- monoclinic Al3Cu2Ca2 in #12: DFT-r2SCAN Ca 3d contribution to N(EF) in states per eV per Ca atom 0.45, Cu 3d contribution to N(EF) in states per eV per Cu atom 0.094, Al 3p contribution to N(EF) in states per eV per Al atom 0.40
- YSc5 in R32: DFT-r2SCAN Y 4d contribution to N(EF) in states per eV per Y atom 0.70, Sc 3d contribution to N(EF) in states per eV per Sc atom 0.76
- tetragonal Sn2PtIrLa in #129: DFT-r2SCAN La 5d contribution to N(EF) in states per eV per La atom 0.75, La 4f contribution to N(EF) in states per eV per La atom 0.086, Ir 5d contribution to N(EF) in states per eV per Ir atom 0.46, Pt 5d contribution to N(EF) in states per eV per Pt atom 0.35, Sn 5s contribution to N(EF) in states per eV per Sn atom 0.043, Sn 5p contribution to N(EF) in states per eV per Sn atom 0.41
- orthorhombic Ni2YLa in #26: DFT-r2SCAN La 5d contribution to N(EF) in states per eV per La atom 0.73, La 4f contribution to N(EF) in states per eV per La atom 0.081, Y 4d contribution to N(EF) in states per eV per Y atom 0.73, Ni 3d contribution to N(EF) in states per eV per Ni atom 0.27
- hexagonal SnAl3RuNi4La6 in #187: DFT-r2SCAN Sn 5p contribution to N(EF) in states per eV per Sn atom 0.62
- orthorhombic GaFe2Sc6 in #71: DFT-r2SCAN Sc 3d contribution to N(EF) in states per eV per Sc atom 0.75, Fe 3d contribution to N(EF) in states per eV per Fe atom 0.60, Ga 4s contribution to N(EF) in states per eV per Ga atom 0.026, Ga 4p contribution to N(EF) in states per eV per Ga atom 0.20
- tetragonal InPd6Sb in #123: DFT-r2SCAN Pd 4d contribution to N(EF) in states per eV per Pd atom 0.14, In 5s contribution to N(EF) in states per eV per In atom 0.093, In 5p contribution to N(EF) in states per eV per In atom 0.061, Sb 5s contribution to N(EF) in states per eV per Sb atom 0.004, Sb 5p contribution to N(EF) in states per eV per Sb atom 0.14
- orthorhombic Ni7Mg2P4 in #31: DFT-r2SCAN Ni 3d contribution to N(EF) in states per eV per Ni atom 0.58, P 3p contribution to N(EF) in states per eV per P atom 0.41
- tetragonal Pt3PdRh2 in #123: DFT-r2SCAN Rh 4d contribution to N(EF) in states per eV per Rh atom 1.64, Pd 4d contribution to N(EF) in states per eV per Pd atom 1.26, Pt 5d contribution to N(EF) in states per eV per Pt atom 1.15
- UAs in R-3m: DFT-r2SCAN U 6d contribution to N(EF) in states per eV per U atom 0.29, U 5f contribution to N(EF) in states per eV per U atom 0.81, As 4s contribution to N(EF) in states per eV per As atom 0.001, As 4p contribution to N(EF) in states per eV per As atom 0.042
- orthorhombic AlNi2O4 in #74: r2SCAN+U Ni 3d contribution to N(EF) in states per eV per Ni atom 0.23, Al 3p contribution to N(EF) in states per eV per Al atom 0.008, O 2p contribution to N(EF) in states per eV per O atom 0.17
- monoclinic Ga2ZnMg6 in #12: DFT-r2SCAN Zn 3d contribution to N(EF) in states per eV per Zn atom 0.008, Ga 4s contribution to N(EF) in states per eV per Ga atom 0.071, Ga 4p contribution to N(EF) in states per eV per Ga atom 0.50
- monoclinic ZrScY2As4 in #10: DFT-r2SCAN Y 4d contribution to N(EF) in states per eV per Y atom 0.25, Sc 3d contribution to N(EF) in states per eV per Sc atom 0.29, Zr 4d contribution to N(EF) in states per eV per Zr atom 0.62, As 4s contribution to N(EF) in states per eV per As atom 0.003, As 4p contribution to N(EF) in states per eV per As atom 0.080
- tetragonal PdRh6V in #123: DFT-r2SCAN V 3d contribution to N(EF) in states per eV per V atom 0.65, Rh 4d contribution to N(EF) in states per eV per Rh atom 0.92, Pd 4d contribution to N(EF) in states per eV per Pd atom 0.76
- La2Ni2Pd5In in P4/mbm: DFT-r2SCAN La 5d contribution to N(EF) in states per eV per La atom 0.38, La 4f contribution to N(EF) in states per eV per La atom 0.052, Ni 3d contribution to N(EF) in states per eV per Ni atom 0.38, Pd 4d contribution to N(EF) in states per eV per Pd atom 0.14, In 5s contribution to N(EF) in states per eV per In atom 0.065, In 5p contribution to N(EF) in states per eV per In atom 0.71
- orthorhombic Ta2TiP in #63: DFT-r2SCAN Ti 3d contribution to N(EF) in states per eV per Ti atom 0.71, Ta 5d contribution to N(EF) in states per eV per Ta atom 0.51, P 3p contribution to N(EF) in states per eV per P atom 0.039
- Li4Ni3Cr3Te2O16 in Cm: r2SCAN+U Ni 3d contribution to N(EF) in states per eV per Ni atom 0.19, Cr 3d contribution to N(EF) in states per eV per Cr atom 0.40, Te 5s contribution to N(EF) in states per eV per Te atom 0.003, Te 5p contribution to N(EF) in states per eV per Te atom 0.003, O 2p contribution to N(EF) in states per eV per O atom 0.13
- Nb2RuIr5 in Pbam: DFT-r2SCAN Nb 4d contribution to N(EF) in states per eV per Nb atom 0.21, Ru 4d contribution to N(EF) in states per eV per Ru atom 0.70, Ir 5d contribution to N(EF) in states per eV per Ir atom 0.45
- tetragonal GaIrRhV in #119: DFT-r2SCAN V 3d contribution to N(EF) in states per eV per V atom 1.20, Rh 4d contribution to N(EF) in states per eV per Rh atom 0.40, Ir 5d contribution to N(EF) in states per eV per Ir atom 0.31, Ga 4s contribution to N(EF) in states per eV per Ga atom 0.015, Ga 4p contribution to N(EF) in states per eV per Ga atom 0.15
- La2Ni3IrSb4 in P-4m2: DFT-r2SCAN La 5d contribution to N(EF) in states per eV per La atom 0.43, La 4f contribution to N(EF) in states per eV per La atom 0.085, Ni 3d contribution to N(EF) in states per eV per Ni atom 0.49, Ir 5d contribution to N(EF) in states per eV per Ir atom 1.07, Sb 5s contribution to N(EF) in states per eV per Sb atom 0.037, Sb 5p contribution to N(EF) in states per eV per Sb atom 0.26
- cubic IrRuP in #216: DFT-r2SCAN Ru 4d contribution to N(EF) in states per eV per Ru atom 1.31, Ir 5d contribution to N(EF) in states per eV per Ir atom 0.76, P 3p contribution to N(EF) in states per eV per P atom 0.14
- Ni3SnTe5 in P2/m: DFT-r2SCAN Ni 3d contribution to N(EF) in states per eV per Ni atom 0.63, Sn 5s contribution to N(EF) in states per eV per Sn atom 0.12, Sn 5p contribution to N(EF) in states per eV per Sn atom 0.25, Te 5s contribution to N(EF) in states per eV per Te atom 0.040, Te 5p contribution to N(EF) in states per eV per Te atom 0.45
- CaPd6Sb in P4/mmm: DFT-r2SCAN Ca 3d contribution to N(EF) in states per eV per Ca atom 0.15, Pd 4d contribution to N(EF) in states per eV per Pd atom 0.31, Sb 5s contribution to N(EF) in states per eV per Sb atom 0.041, Sb 5p contribution to N(EF) in states per eV per Sb atom 0.43
- orthorhombic V5CP2 in #55: DFT-r2SCAN V 3d contribution to N(EF) in states per eV per V atom 1.00, C 2p contribution to N(EF) in states per eV per C atom 0.092, P 3p contribution to N(EF) in states per eV per P atom 0.054